Compound & Space group & Case & Method & Remark & Result & experiment \\
\hline
MnFeGe & P-62m, No. 189 & - & DFT (r2SCAN) & - & atomic volume 13 A^3/atom & - \\
Hf2Pt2SnGe & R3m, No. 160 & (01-12) facet & r2SCAN+rVV10 & - & surface formation energy 2.0 J m⁻² & - \\
NdCoSi & P4/nmm & - & r2SCAN+rVV10 & - & area-weighted mean surface energy from the Wulff construction 1.18 J m⁻²; percentage of total facet area from the dominant form in the equilibrium morphology 49 %; flatness of the equilibrium crystal shape 2.27; elongation of the equilibrium crystal shape 1; sphericity of the equilibrium crystal shape 0.82; formation energy ΔE_f for a 5 nm crystallite -0.458 eV/atom & - \\
Cu3VO4 & I-42m, No. 121 & - & r2SCAN+U & - & calculated density 5.52 g cm⁻³; signed distance to the hull of all other phases (positive above) 60 meV per atom & - \\
Mg5Sc2O8 & Immm, No. 71 & (110) facet & DFT (r2SCAN) & may be polar & surface formation energy 1.2 J m⁻² & - \\
ScTiPd2 & Fm-3m & (211) surface & DFT (r2SCAN) & - & surface formation energy 1.5 J m⁻² & - \\
Ti2Au3C & P-3m1 & (0001) surface & DFT (r2SCAN) & - & surface formation energy 0.9 J m⁻² & - \\
Ti4NbSe8 & P-3m1, No. 164 & - & DFT (r2SCAN) & - & maximum local magnetic moment 0.99 μ_B; magnetization 0.11 T; magnitude of the spin polarization at the Fermi level 38 %; energy of the lowest non-ferromagnetic order relative to the ferromagnetic state 10 meV per magnetic atom & - \\
MnSiN2 & Pna2_1, No. 33 & (100) facet, slab: large & the study of adsorption in HSE06 (starting from r2SCAN's structures) & - & HSE06-calculated hydrogen adsorption energy ΔE_H -0.61 eV & - \\
Ti4CuAu3 & Pmm2, No. 25 & - & DFT-PBEsol & - & ΔE_f -0.3 eV/atom & - \\
Fe6Sn2B & P-62m, No. 189 & - & DFT (r2SCAN) & - & ΔE_f 0.1 eV/atom & - \\
MnGeN2 & Pna21 & - & hybrid DFT (HSE06) & - & maximum local magnetic moment 4.01 μ_B; magnetization 0.00 T; energy of the lowest non-ferromagnetic order relative to the ferromagnetic state -163 meV per magnetic atom & ordered moment 3.5 μB (for Mn, 298 K) \\
PaVO5 & Pma2, No. 28 & Va_{O}[0] center & DFT (r2SCAN) & - & vacancy-induced Δμ_tot 2 μ_B & - \\
rocksalt NbN & - & - & DFT (r2SCAN) & - & calculated density 8.27 g cm⁻³; E_coh 6.72 eV/atom; electronic density of states at the Fermi level N(E_F) 0.427 per eV per atom & density 8.3 g/cm³ (δ, cubic), cohesive energy 7.405 eV per atom (NaCl type) \\
Ba7EuZr2Ti6O24 & R3m & - & HSEsol & - & atomic volume 13 A^3/atom & - \\
Nb4SiSe8 & P6_3mc, No. 186 & - & r2SCAN+rVV10 & - & atomic volume 21 A^3/atom & - \\
K2Ba & P6_3/mmc, No. 194 & - & r2SCAN+rVV10 & - & ΔE_f 0.0 eV/atom & - \\
AlTaCl8 & C2/m & - & r2SCAN+rVV10 & - & calculated density 3.06 g cm⁻³; signed distance to the hull of all other phases (positive above) 23 meV per atom; E_coh 3.97 eV/atom & - \\
NiZn3 & I4/mmm, No. 139 & (111) facet, non-spin-polarized & DFT (r2SCAN) & - & surface formation energy 1.4 J m⁻² & - \\
Co3(BO3)2 & Pnnm, No. 58 & - & DFT (r2SCAN) & - & net spin moment 0.0 μB/atom & - \\
YScOSe2 & Pnma, No. 62 & - & hybrid DFT (HSE06) & - & theoretical E_gap 2.2 eV & - \\
Ba2C3 & C2/m, No. 12 & - & hybrid DFT (HSE06) & - & theoretical lowest direct bandgap 0.79 eV; theoretical E_gap with SO coupling 0.80 eV & - \\
Zr6Si2B & P-62m, No. 189 & - & DFT (r2SCAN) & - & K_0 132 GPa & - \\
Ac5Si3 & P6_3/mcm, No. 193 & - & DFT (r2SCAN) & - & calculated density 7.38 g cm⁻³; signed distance to the hull of all other phases (positive above) 53 meV per atom; E_coh 4.47 eV/atom; electronic density of states at the Fermi level N(E_F) 0.80 per eV per atom & - \\